First-principles data

Formula, Space group, Case, Theory, VBM depth below vacuum [eV]
NaBiS2 (sodium bismuth sulfide), R-3m, "(11-20) surface plane, 12.2 Å film", HSE06@PBE, 5.27